Simulation summary

Q: What does PBEsol give for tetragonal Ag2Bi2ZrO4Se2 (I4/mmm) (under biaxial strain of +1.5% in the (001) plane)?
A: The computed minimum vertical band gap is 0.931 eV.

Q: What does rev-vdW-DF2 give for trigonal TiNb3O8 (P-3m1)?
A: The formation enthalpy is -2.63 eV per atom.

Task: estimate the PET-OMat-S (machine-learned potential) result for Co2Ge3 (C2/c) (remark: without LO-TO splitting).
Answer: highest Γ-point phonon frequency 310 cm-1

Q: What does r²SCAN give for monoclinic Y4Co4InGa (C2) (magnetic ordering: ferromagnetic)?
A: The formation enthalpy is -0.29 eV per atom.

Q: What does GW (G0W0 from r2SCAN) give for tetragonal Ba4Zr3Se10 (I4/mmm)?
A: The computed bandgap energy is 0.67 eV.

Task: estimate the rev-vdW-DF2 result for triclinic NbS3 ([100]–[010] shear strain: +1.5%).
Answer: total energy per atom referenced to zero strain 0.430 meV/atom and shearing stress (τ) 0.481 GPa

Task: estimate the B1WC result for monoclinic ordered GeSe0.25Te0.75 (Cm).
Answer: computed bandgap energy 0.84 eV

Task: estimate the MACE-MPA-0 (machine-learned potential) result for Pd2AuSn (P4/mmm).
Answer: frequency of the lowest Γ-point optical mode (negative values denote imaginary frequencies) 49.11 cm-1

Task: estimate the r²SCAN result for tetragonal Zr2HgAl (P4/mmm).
Answer: volume 20.1 Å³ per atom

Q: What does SCAN give for Li2SrAsP (I4mm)?
A: The volume is 19.5 Å³ per atom.

Task: estimate the SevenNet-l3i5 (machine-learned potential) result for tetragonal TiW2Mn (P4/nmm) (under biaxial strain of +1.2% in the (001) plane).
Answer: total energy per atom referenced to zero strain 2.945 meV/atom and half-trace of the in-plane stress tensor (compression negative) 2.678 GPa

Q: What does PBEsol give for tetragonal U2BiN2 (I4/mmm) ((001) biaxial strain, ε_∥ = +2.4%, ε_⊥ = 0)?
A: The average DOS within approximately ±0.2 eV of the Fermi level is 1.846 states/eV per atom, the spin polarization P close to the Fermi level is 95.15 %, the largest single-site spin moment (m_max) is 1.233 Bohr magnetons, the total energy per atom referenced to zero strain is 19.05 meV/atom and the half-trace of the in-plane stress tensor (compression negative) is 6.374 GPa.

Task: estimate the SG4 result for cubic Mg4Ti4FeRu3Ni4 (P-43m).
Answer: volume 13.5 Å³ per atom

Task: estimate the r²SCAN result for trigonal Ga5AlP4Sb2 (P3m1).
Answer: formation enthalpy -0.36 eV per atom

Q: What does LDA give for cubic Cs2SnF6 (Fm-3m) (remark: without LO-TO splitting)?
A: The highest Γ-point phonon frequency is 555 cm-1.

Q: What does rigid-ion Morse (force field) give for orthorhombic SnSi2O6 (C222) (under biaxial strain of +2.4% in the (001) plane)?
A: The total energy per atom referenced to zero strain is 5.591 meV/atom and the half-trace of the in-plane stress tensor (compression negative) is 2.196 GPa.

Task: estimate the r²SCAN result for tetragonal Ga2Mg5Bi (I4/mmm) (under biaxial strain of +1.6% in the (001) plane).
Answer: out-of-plane strain ε_⊥ for the (001) orientation -1.305 %

Task: estimate the MS2 result for Ba2SrIrSe6 (Fm-3m) (remark: doubtful: a missing or small moment may come from starting with too little spin, or none).
Answer: average DOS within approximately ±0.2 eV of the Fermi level 1.401 states/eV per atom

Q: What does PET-MAD-S 1.6 (machine-learned potential) give for YAu4Ag2 (I4/mmm) (+1% biaxial strain in the (001) plane)?
A: The volume is 19.7 Å³ per atom.

Q: What does PBEsol give for tetragonal GdHgAsO (P4/nmm)?
A: The computed bandgap energy is 0.28 eV.

Q: What does LAK give for cubic TiRhAuSn (F-43m)?
A: The volume is 17.7 Å³ per atom.

Task: estimate the r²SCAN result for Bi2Si3O9 (P63/m) (+1.2% uniaxial strain along [1-100]).
Answer: electron effective mass m* 0.87 m_0

Q: What does HSE06 give for Pb3O4 (Pbam) (+1% uniaxial strain along [100], other dimensions held)?
A: The average nearest-neighbour interatomic distance is 2.204 Å, the distance from oxygen to the closest atom in its first coordination shell is 2.143 Å and the longest center-to-vertex distance in the O coordination polyhedron is 2.495 Å.

Q: What does PBEsol give for tetragonal Fe4Pt6CoNi (P4/mmm) (under an applied pressure of 4 GPa)?
A: The unit-cell parameter a is 2.665 Å, the c is 44.02 Å, the volumetric mass density is 16.06 g/cc, the average nearest-neighbour interatomic distance is 2.623 Å, the distance from nickel to the closest atom in its first coordination shell is 2.612 Å and the longest center-to-vertex distance in the Ni coordination polyhedron is 2.665 Å.

Task: estimate the PET-OMat-S (machine-learned potential) result for cubic VCrMnGe (F-43m) (ε_[110] = -2.4%, uniaxial).
Answer: total energy per atom referenced to zero strain 5.733 meV/atom and uniaxial tensile stress (negative in compression) -5.986 GPa

Task: estimate the PBEsol result for Sn5STe4 (R-3m) (-1% biaxial strain in the (10-10) plane).
Answer: total energy per atom referenced to zero strain 1.492 meV/atom and half-trace of the in-plane stress tensor (compression negative) -0.796 GPa

Task: estimate the PBEsol result for tetragonal MgInAlTe4 (I-4).
Answer: volume 32.7 Å³ per atom

Task: estimate the PBEsol result for hexagonal Ti3Cu2Ga3 (P-62m).
Answer: average DOS within approximately ±0.2 eV of the Fermi level 0.769 states/eV per atom

Q: What does PBEsol give for trigonal CaMgCo2Si2 (P-3m1) (under an applied pressure of 3 GPa)?
A: The volume is 15.3 Å³ per atom.

Task: estimate the r²SCAN result for trigonal Na2ThSb2 (P-3m1).
Answer: volume 31.7 Å³ per atom

Task: estimate the r²SCAN result for MgZn2O3 (P-3m1) (+1.6% biaxial strain in the (0001) plane).
Answer: total energy per atom referenced to zero strain 5.301 meV/atom and half-trace of the in-plane stress tensor (compression negative) 5.527 GPa

Task: estimate the PBEsol result for Th4N2Bi2SO (C222) (+1.5% biaxial strain in the (100) plane).
Answer: volume 23.2 Å³ per atom